Computed values

cubic magnesium oxide (Fm-3m, No. 225), cleavage on the (311) plane, cut between atomic planes 0.63 Å apart, with O outermost on one side and Mg on the other by r²SCAN (remark: on a k-mesh that may miss the band edges) => calculated Eg (rigid opening δ = 0.15 Å) 5.48 eV, calculated Eg (rigid opening δ = 0.3 Å) 5.08 eV, calculated Eg (rigid opening δ = 0.45 Å) 4.57 eV, calculated Eg (rigid opening δ = 0.6 Å) 3.97 eV, calculated Eg (rigid opening δ = 0.8 Å) 3.11 eV, calculated Eg (rigid opening δ = 1.05 Å) 2.05 eV